DFT results

Np$_2$TlK$_3$Se$_6$ in C2/m, monoclinic by r2SCAN+rVV10 shifted to the HSE06 gap => refractive index at long wavelengths 2.52, electronic permittivity 6.35, refractive index at 589 nm 2.61, birefringence at long wavelengths 0.455, birefringence at 589 nm 0.387, onset of direct absorption at 1 per μm 1.35 eV
TiUNa$_2$O$_6$ in R3, rhombohedral by r2SCAN shifted to the HSE06 gap+SOC => refractive index at long wavelengths 1.99, electronic permittivity 3.97, refractive index at 589 nm 2.05, birefringence at long wavelengths 0.205, birefringence at 589 nm 0.234, Abbe number 23
CuBiO$_2$ in P2$_1$/m, monoclinic by r2SCAN+rVV10 shifted to the HSE06 gap => refractive index at long wavelengths 2.48, electronic permittivity 6.17, refractive index at 589 nm 2.75, birefringence at long wavelengths 0.194, birefringence at 589 nm 0.418, onset of direct absorption at 1 per μm 2.24 eV
ScBi$_2$K$_3$Te$_6$ in C2/m, monoclinic by r2SCAN shifted to the HSE06 gap+SOC => refractive index at long wavelengths 3.27, electronic permittivity 10.7, refractive index at 589 nm 3.46, birefringence at long wavelengths 0.615, birefringence at 589 nm 0.355, onset of direct absorption at 1 per μm 1.70 eV
PbTe$_5$O$_{11}$ in C2/c, monoclinic by r2SCAN shifted to the HSE06 gap => refractive index at long wavelengths 2.13, electronic permittivity 4.54, refractive index at 589 nm 2.20, birefringence at long wavelengths 0.101, birefringence at 589 nm 0.116, Abbe number 23
InBi$_2$TlO$_6$ in R3, rhombohedral by r2SCAN shifted to the HSE06 gap => refractive index at long wavelengths 2.33, electronic permittivity 5.43, refractive index at 589 nm 2.45, birefringence at long wavelengths 0.087, birefringence at 589 nm 0.114, Abbe number 14
C$_{10}$H$_8$N$_8$ in P$\bar{1}$, triclinic by r2SCAN+rVV10 shifted to the HSE06 gap => refractive index at long wavelengths 1.93, electronic permittivity 3.73, refractive index at 589 nm 2.02, birefringence at long wavelengths 0.662, birefringence at 589 nm 0.804, Abbe number 12
RbTlH$_2$F$_4$ in I422, tetragonal by r2SCAN shifted to the HSE06 gap+SOC => refractive index at long wavelengths 1.58, electronic permittivity 2.50, refractive index at 589 nm 1.60, birefringence at long wavelengths 0.005, birefringence at 589 nm 0.005, Abbe number 40
CeSeCl in P2$_1$/c, monoclinic by r2SCAN+rVV10 shifted to the HSE06 gap => refractive index at long wavelengths 2.09, electronic permittivity 4.35, refractive index at 589 nm 2.15, birefringence at long wavelengths 0.123, birefringence at 589 nm 0.146, Abbe number 21
SnCdCa$_2$Cl$_8$ in P2/m, monoclinic by r2SCAN+rVV10 shifted to the HSE06 gap => refractive index at long wavelengths 1.85, electronic permittivity 3.43, refractive index at 589 nm 1.90, birefringence at long wavelengths 0.054, birefringence at 589 nm 0.057, Abbe number 24
Ga2SeS2 in Imm2 by r2SCAN shifted to the HSE06 gap => refractive index at long wavelengths 2.43, electronic permittivity 5.91, refractive index at 589 nm 2.58, birefringence at long wavelengths 0.100, birefringence at 589 nm 0.087, onset of direct absorption at 1 per μm 2.20 eV
SrBiO2Br in Cmcm by r2SCAN shifted to the HSE06 gap+SOC => refractive index at long wavelengths 2.05, electronic permittivity 4.19, refractive index at 589 nm 2.11, birefringence at long wavelengths 0.133, birefringence at 589 nm 0.150, Abbe number 23